Calculated properties

formula; space group; system; method; remark; result
Sn2Pd4ScY; #166; point defect Sb_Sn, 1 in every 8 substituted; HISS; -; DOS within ~0.4 eV of E_F 0.331 states/eV per atom
Sn2Ga3FeSc3; #189; point defect Ga_Sc⁰, 27-atom simulation cell; PBEsol+DMFT; -; "maximum dynamically screened moment of a d shell in the paramagnetic state 0.231 μ_B; max. d-shell μ_inst 1.748 μ_B"
Zn3HgCd2Te6; #6; point defect V_Te⁰ (site 2 of 6), 24 atoms per supercell, pure elements as reference; PBEsol; -; formation energy 2.6 eV
GaTa4GeC2; #187; (11-20) surface plane, 4.7 Å slab; r2SCAN+SOC; doubtful: it includes the strain energy of another functional's geometry; surface energy per unit area 2.4 J m-2
Pd5Mg2P2; #123; point defect Au_Pd (14-fold site), 1 in every 20 substituted; r2SCAN+SOC; doubtful: it includes the strain energy of another functional's geometry; substitution energy E_sub 0.2 eV
Ni5As2; C2/c; -; mBEEF; -; DOS within ~0.4 eV of E_F 0.622 states/eV per atom
ScGeBiTe4; #160; 2D form, 1-layer; r2SCAN+rVV10; doubtful; E_vac − E_CBM 5.0 eV
Cu3AsS4; I-42m; Ge substituting for Cu (site 1 of 2), 1 in 12; WC; -; DOS within ~0.4 eV of E_F 0.296 states/eV per atom
CoY2Si2; #12; (010) surface plane, 4.1 Å slab; SevenNet-0 (machine-learned potential); -; surface energy per unit area 1.4 J m-2
RbNaTeBr6; P312; (11-20) surface, 14.7 Å film; PBEsol; -; "average nearest-neighbour interatomic distance 2.769 Å; vertical distance between the film's topmost and bottommost nuclei 13.15 Å; minimum nearest-neighbour distance 2.529 Å"
Cd3Mg2Se2Te3; #44; (100) surface plane, 8.9 Å slab; HSE06; doubtful: the cells may differ in a second way, such as a distortion that only some of them made, so their differences needn't come from the stated change; surface energy per unit area 0.3 J m-2
tantalum(V) oxide; #65; point defect Te_Ta, Te doping level: 12.5%; AM05; doubtful; "total spin magnetic moment of the cell 0.332 μ_B; largest atomic spin magnetic moment 0.071 μ_B"